First-principles data

DFT (PBEsol) run on hexagonal CrNa6S4 [#186], ferromagnetic configuration finished: magnetization M = 0.4 μ_B/atom
SCAN+rVV10 run on tetragonal Co3Cu2Ni [#99], (001)-plane biaxial strain: -0.5% finished: magnetization M = 1.0 μ_B/atom
DFT (r2SCAN) run on rhombohedral CrS2Sn [#166], parallel spins finished: magnetization M = 0.7 μ_B/atom
PBE+U run on monoclinic AgFeO8Ti3 [#8] finished: magnetization M = 0.0 μ_B/atom
DFT (r2SCAN) run on Mn2Co3Si [Cmmm] finished: magnetization M = 1.5 μ_B/atom
HLE17 run on rhombohedral Ag3Mn3Te8V [#166] finished: magnetization M = 0.9 μ_B/atom
DFT (r2SCAN) run on tetragonal Co2Mn2Y [#139], (110)-plane biaxial strain: -1% (remark: doubtful) finished: magnetization M = 0.0 μ_B/atom
AM05 run on orthorhombic Co3IrNi2Ta2 [#65] finished: magnetization M = 0.2 μ_B/atom
TPSS run on rhombohedral Cr2CuO6Sn [#146] (remark: doubtful: the cells may be in different spin or electronic states, so their differences needn't come from the stated change) finished: magnetization M = 0.6 μ_B/atom
optB86b-vdW run on FeNiAs [P-62m], spins parallel finished: magnetization M = 0.5 μ_B/atom
DFT (PBEsol) run on monoclinic Co3MnRu2 [#12] (remark: doubtful) finished: magnetization M = 0.1 μ_B/atom
hybrid DFT (HSE06) run on rhombohedral F6MoSb [#148], in the MoBiF6 lattice finished: magnetization M = 0.4 μ_B/atom